DFT results

PBEsol gives Pb$_3$CdTe$_4$ (Pmmm, #47) ((001) biaxial strain, ε = +1%) (remark: without LO-TO splitting) a top zone-centre optical mode of 114 cm^-1.
HSE06 predicts that CaMgSeS (Amm2, #38) ([010] axis strained uniaxially by -3.6%) (remark: without LO-TO splitting) has a top zone-centre optical mode of 362 cm^-1.
PBEsol gives ordered Ga$_{0.5}$Al$_{0.5}$N (P4/mmm, #123) ([100] axis strained uniaxially by +1.5%) (remark: without LO-TO splitting) a top zone-centre optical mode of 651 cm^-1.
PET-OMAD-S (machine-learned potential) gives Mg$_2$Y$_3$Sc (P4/mmm, #123) (uniaxial [100] strain of +3%, laterally clamped) (remark: without LO-TO splitting) a top zone-centre optical mode of 207 cm^-1.
PBEsol gives Sr$_2$ZnTe$_2$F$_2$ (P$\bar{4}$m2, #115) ((100) biaxial strain, ε = +3.6%) (remark: without LO-TO splitting) a top zone-centre optical mode of 267 cm^-1.
SevenNet-0+D3(BJ) (machine-learned potential) predicts that Sn$_3$GeS$_2$Se$_6$ (P3m1, #156) ([1$\bar{1}$00] axis strained uniaxially by +2.4%) (remark: without LO-TO splitting) has a top zone-centre optical mode of 272 cm^-1.
HSE06 predicts that Pb$_3$MgSe$_2$Te$_2$ (R3m, #160) (lattice parameters set to Pb$_3$CdSe$_2$Te$_2$ values) (remark: without LO-TO splitting) has a top zone-centre optical mode of 208 cm^-1.
PET-MAD-S 1.6 (machine-learned potential) predicts that MgZn$_3$Se$_3$Te (P3m1, #156) (remark: without LO-TO splitting) has a top zone-centre optical mode of 314 cm^-1.
r2SCAN gives LaMoN$_3$ (Pmc2$_1$, #26) ([010] axis strained uniaxially by +1.6%) (remark: without LO-TO splitting) a top zone-centre optical mode of 929 cm^-1.
r2SCAN gives Ga$_7$P$_2$As$_3$Sb$_2$ (R3m, #160) (lattice parameters set to In$_7$P$_2$As$_3$Sb$_2$ values) (remark: without LO-TO splitting) a top zone-centre optical mode of 281 cm^-1.
PET-OMat-S (machine-learned potential) predicts that Ru2NiAl3 (P4/mmm) (on the lattice of Ru2RhAl3) (remark: without LO-TO splitting) has a top zone-centre optical mode of 311 cm^-1.
PBEsol predicts that cobalt(II) telluride (P6$_3$/mmc, #194) (remark: without LO-TO splitting) has a top zone-centre optical mode of 244 cm^-1.
PET-OMat-S (machine-learned potential) gives NbAu3 (Pmmn) (remark: without LO-TO splitting) a top zone-centre optical mode of 173 cm^-1.
AM05 gives orthorhombic Li2RbF3 (Immm) (remark: doubtful: it relaxed to a cell whose proportions differ from the given one's by over 8%; without LO-TO splitting) a top zone-centre optical mode of 474 cm^-1.
PBEsol gives Au$_2$AgZn (P4/mmm, #123) (3 GPa) (remark: without LO-TO splitting) a top zone-centre optical mode of 187 cm^-1.
rev-vdW-DF2 predicts that SrSn$_2$Te$_3$ (P$\bar{3}$m1, #164) (remark: without LO-TO splitting) has a top zone-centre optical mode of 140 cm^-1.